First-principles data

Within r²SCAN, EuRhO3 [Pnma] is found to have an E$_{f}$ of -2.10 eV per atom.

LaCmCl$_{6}$ [P$\bar{6}$] was studied in r2SCAN+rVV10, where its E$_{f}$ equals -2.75 eV per atom.

TaRhGa [P63/mmc] was studied in r²SCAN, where its E$_{f}$ equals -0.56 eV per atom.

Within r2SCAN+U, NaV$_{2}$O$_{4}$ [Pmmn] is found to have an E$_{f}$ of -2.40 eV per atom.

ScMg4 [R-3m] was studied in r²SCAN, where its E$_{f}$ equals 0.03 eV per atom.

Within r²SCAN, MgZnSn [P6$_{3}$mc] is found to have an E$_{f}$ of -0.08 eV per atom.

La$_{4}$IrIn$_{3}$ [P4/mmm] was studied in r²SCAN, where its E$_{f}$ equals -0.64 eV per atom.

Na$_{7}$H$_{5}$O [Cmcm] was studied in r²SCAN, where its E$_{f}$ equals -0.50 eV per atom.

Within r²SCAN, Ba$_{2}$CaPt$_{9}$ [R$\bar{3}$m] is found to have an E$_{f}$ of -0.70 eV per atom.

Within r²SCAN, Sc$_{2}$GeSi [P2$_{1}$/m] is found to have an E$_{f}$ of -0.87 eV per atom.

Within r²SCAN, Ca3Al2 [P42/mnm] is found to have an E$_{f}$ of -0.23 eV per atom.

Within r²SCAN, AgMg(SO4)2 [P-1] is found to have an E$_{f}$ of -1.51 eV per atom.

Within r²SCAN, NaTlCO$_{3}$ [C2/m] is found to have an E$_{f}$ of -1.53 eV per atom.

Ti$_{4}$ZnAl$_{3}$ [P4/mmm] was studied in r²SCAN, where its E$_{f}$ equals -0.40 eV per atom.

Within r²SCAN, Sr2Pt5Si3 [Ibam] is found to have an E$_{f}$ of -0.97 eV per atom.

Within r2SCAN+U, CuMg$_{14}$ZnO$_{16}$ [Pmmm] is found to have an E$_{f}$ of -2.81 eV per atom.

Within r²SCAN, YbPd$_{2}$Si$_{2}$ [I4/mmm] is found to have an E$_{f}$ of -0.88 eV per atom.

Within r²SCAN, CaPu$_{2}$Se$_{4}$ [I$\bar{4}$2d] is found to have an E$_{f}$ of -2.05 eV per atom.

Within r2SCAN+rVV10, Ba$_{2}$SnSb$_{2}$ [Cmc2$_{1}$] is found to have an E$_{f}$ of -0.99 eV per atom.

C$_{28}$H$_{32}$CdO$_{9}$ [C2] was studied in r2SCAN+rVV10, where its E$_{f}$ equals -0.34 eV per atom.

Within r²SCAN, Ta$_{2}$RhPt$_{6}$ [C2/m] is found to have an E$_{f}$ of -0.66 eV per atom.

Within r²SCAN, Au$_{2}$AgGa [P2$_{1}$/c] is found to have an E$_{f}$ of -0.09 eV per atom.

Within r²SCAN, CaTiIrO$_{6}$ [P$\bar{3}$1c] is found to have an E$_{f}$ of -2.20 eV per atom.

CoSbP [P2$_{1}$/c] was studied in r²SCAN, where its E$_{f}$ equals -0.31 eV per atom.